Simulation summary

Task: estimate the r²SCAN on HSE06 geometries result for Cl on the C site complexed with vanadium on the Si site in 4H-SiC (4H polytype, charge +2, spin 1, on the quasi-cubic site of C and the quasi-cubic site of Si, about C3v symmetry, nucleus: Si with 4 C at 1.85 to 1.93 Å, 2.68 Å from the atom with the most spin, mean of 3 alike) (remark: the isotropic part lacks core polarization).
Answer: Fermi-contact hyperfine coupling a for silicon-29 -17.1 MHz and axial component b of the ²⁹Si hyperfine tensor (A∥ = a + 2b) -0.83 MHz